crystal, space group, functional, remark, highest-frequency Γ mode without LO–TO splitting [cm⁻¹]
tetragonal NOSrY, P4/mmm, BLYP, without LO-TO splitting, 417